MgGa$_5$ (space group P$\bar{6}$2m) by AM05 -> E$_{form}$ 0.0 eV per atom
BSi$_2$Sb (space group I$\bar{4}$2d) by HSE06 hybrid DFT (remark: doubtful: it includes the strain energy of another functional's geometry) -> E$_{form}$ 0.1 eV per atom
In5Ga2P3As4 (space group R3m) by PET-OMAD-S (machine-learned potential) -> E$_{form}$ -0.2 eV per atom
ScAgSSe (space group R$\bar{3}$m) by GGA-PBEsol -> E$_{form}$ -1.1 eV per atom
Na$_2$PbGeTeSe$_3$ (space group Cm) by GGA-PBEsol -> E$_{form}$ -0.6 eV per atom
HfZr2 (space group P-6m2) by GGA-PBEsol -> E$_{form}$ 0.0 eV per atom
VH$_4$O$_2$BrCl (space group Cm) by GGA-PBEsol (remark: not the ground state) -> E$_{form}$ -1.1 eV per atom
Hg4SSeTe2 (space group I-42m) by LDA+SOC (remark: doubtful: it includes the strain energy of another functional's geometry) -> E$_{form}$ -0.2 eV per atom
SrCaAu2Al2 (space group P-3m1) by SevenNet-0 (machine-learned potential) -> E$_{form}$ -0.6 eV per atom
LiBa$_4$AgC$_2$O$_{10}$ (space group I$\bar{4}$2m) by r2SCAN meta-GGA -> E$_{form}$ -2.3 eV per atom
HfTi2AlC4 (space group Pmmm) by DFT-LDA (remark: doubtful: it includes the strain energy of another functional's geometry) -> E$_{form}$ -0.5 eV per atom
CuNbAl$_2$ (space group P4/mmm) by r2SCAN meta-GGA -> E$_{form}$ -0.4 eV per atom